DFT results

ScNb2Pt9 [P4/mmm] by DFT (r2SCAN) → field gradient Vzz (Sc) 0.41 ×10²¹ V/m², field gradient's asymmetry (Sc) 0.00, quadrupole coupling size (Sc) 2.17 MHz, highest NQR line (Sc) 0.465 MHz, field gradient Vzz (Nb) 1.70 ×10²¹ V/m², field gradient's asymmetry (Nb) 0.00
monoclinic Ca3CuGa3 [C2/m, No. 12] by DFT (r2SCAN) → colour CIELAB (L*) 81, colour CIELAB (a*) 0.00, colour CIELAB (b*) 6, colour CIELAB (C*) 6
monoclinic CsAcGeS4 [P2_1/m, No. 11] by r2SCAN+rVV10 → hole mass (along b) 0.28 m_e, hole mass (along a) 5.6 m_e, hole mass (normal to the ab plane) 32 m_e
monoclinic Ta4Nb2Zn3C3 [C2/c, No. 15] by DFT (r2SCAN) → nearest neighbours (Ta–C) 2.15 Å, nearest neighbours (Nb–C) 2.20 Å, nearest neighbours (Ta–Zn) 2.80 Å